Computed values

Within r2SCAN+rVV10, the band of the antisymmetric Zn-O stretch of O bonded to Hf and two Zn (one mode per cell) at the reacting site before the step O-H* + O-HfCl3* → (O)2HfCl2* + HCl (earlier: HfCl4 binds at O-H and loses Cl as HCl) on amorphous InGaZnO4 with 6.9 OH per nm² (1.2 nm² cell) (remark: one small patch, and a learned potential made the glass; less sure, as it couples to atoms that were held) is found to have an assigned motion's contribution to the vibrational band of 79 %.

Within r2SCAN+rVV10, the band of the rock of CH2 bonded to C and N (mixed with the rock of CH3 bonded to C; the 2nd highest in wavenumber of 3 such; one mode per cell) at the reacting site after the step O-H* + Hf(NEt2)4 → O-Hf(NEt2)3* + HNEt2 on (101) surface of α-cristobalite SiO2 with 4.9 Q³ silanols/nm² (1.6 nm² surface cell) (remark: the product may have lower forms) is found to have an assigned motion's contribution to the vibrational band of 41 %.

The band of the skeletal bend at CH bonded to two C and Ir (mixed with the skeletal bend at Ir bonded to two C and 9 Ir; bend of CH bonded to two C and Ir; the highest in wavenumber of 4 such; 2 modes per cell) at the reacting site after the step RuCp2 → Ru(C5H5)* + C5H5* on Ir(111), with a quarter layer of O in fcc hollows (2×2) (1.0 nm² cell) was studied in r2SCAN+rVV10 (remark: the product may have lower forms), where its assigned motion's contribution to the vibrational band equals 56 %.

Within r2SCAN+rVV10, the band of the rock of CH3 bonded to Ge (mixed with the scissor of GeH2 bonded to C and Si; the higher in wavenumber of 2 such; one mode per cell) at the reacting site after the step GeH3CH3(g) → GeH2CH3* + H* (at the two atoms of one dimer (bare Si and bare Si)) on bare silicon (001) surface with a 2×1 reconstruction (2.4 nm² surface cell) (remark: the product may have lower forms) is found to have an assigned motion's contribution to the vibrational band of 57 %.